{"formula": "MgGa2GeN4", "sg": "I-42m", "xc": "r2SCAN", "net moment [μB per atom]": 0.0}
{"formula": "TiIrF5", "sg": "C2/m, monoclinic", "xc": "r2SCAN+U", "energy of formation [eV per atom]": -2.8}
{"formula": "MnTiGeO6", "sg": "Pmn2_1, orthorhombic", "xc": "r2SCAN+U", "energy of formation [eV per atom]": -2.3}
{"formula": "Hf3O4", "sg": "P-1", "xc": "r2SCAN", "volume [Å³ per atom]": 13}
{"formula": "Ge2MoO6", "sg": "C2/c", "xc": "a test of r2SCAN+U's magnetic order (no splitting calculated)", "remark": "not an altermagnet", "mean altermagnetic splitting in HSE06 [eV]": 0.000}
{"formula": "BN", "sg": "P63mc", "xc": "r2SCAN", "energy of formation [eV per atom]": -1.3, "measured": "BN (phase not stated): formation enthalpy -60.7 kcal/mol, or -1.32 eV/atom (powder, 298 K, combustion calorimetry)"}
{"formula": "NiBBi", "sg": "P21/m", "xc": "r2SCAN+rVV10", "energy of formation [eV per atom]": -0.1}
{"formula": "Ba6SrBr14", "sg": "R-3, rhombohedral", "xc": "r2SCAN", "shear modulus [GPa]": 10, "Young's modulus [GPa]": 27}
{"formula": "NiAuSn2Bi4", "sg": "Aea2, orthorhombic", "xc": "r2SCAN+rVV10", "energy of formation [eV per atom]": 0.1}
{"formula": "CoFeSe3", "sg": "P21/m", "xc": "r2SCAN+rVV10", "volume [Å³ per atom]": 19}
{"formula": "TiIn2Sn", "sg": "Pbam, orthorhombic", "xc": "r2SCAN", "net moment [μB per atom]": 0.0}
{"formula": "Mn2TiWO6", "sg": "P1, triclinic", "xc": "HSE06", "net moment [μB per atom]": 0.0}
{"formula": "MgPdTe", "sg": "F-43m, cubic", "case": "(100) slab", "xc": "r2SCAN+rVV10", "surface energy [J/m²]": 0.8}
{"formula": "Ba3Cr2MnRu3H18", "sg": "Cc", "xc": "r2SCAN", "net moment [μB per atom]": 0.0}
{"formula": "Na4CdO3", "sg": "P-1", "case": "(211) surface", "xc": "r2SCAN+rVV10", "surface energy [J/m²]": 0.6}
{"formula": "Ag2RhSiSe5", "sg": "P-1, triclinic", "xc": "r2SCAN+rVV10", "volume [Å³ per atom]": 22}
{"formula": "Zr3Be3Si2B", "sg": "Fdd2, orthorhombic", "xc": "r2SCAN", "density [g/cm³]": 4.97, "energy above competing phases [meV/atom]": 28, "cohesive energy [eV/atom]": 5.61, "states at Fermi level [per eV per atom]": 0.25}
{"formula": "Ag2HgGeTe4", "sg": "I-4", "xc": "r2SCAN+rVV10", "volume [Å³ per atom]": 32}
{"formula": "Tl4ScOsO4F4", "sg": "Cmmm, orthorhombic", "xc": "r2SCAN+rVV10", "net moment [μB per atom]": 0.0}
{"formula": "SmTc2Si2", "sg": "I4/mmm, tetragonal", "case": "(116) slab", "xc": "r2SCAN", "surface energy [J/m²]": 1.8}
{"formula": "Al2HfSe5", "sg": "C2/m", "xc": "r2SCAN+rVV10", "volume [Å³ per atom]": 25}
{"formula": "Gd2CrNiSi4", "sg": "Pmmn, orthorhombic", "xc": "r2SCAN", "energy of formation [eV per atom]": -0.7}
{"formula": "Cs4Pb2CoMnF12", "sg": "C2, monoclinic", "xc": "r2SCAN", "volume [Å³ per atom]": 19}
{"formula": "Zr2TiO6", "sg": "Pbcn, orthorhombic", "xc": "r2SCAN", "energy of formation [eV per atom]": -3.6}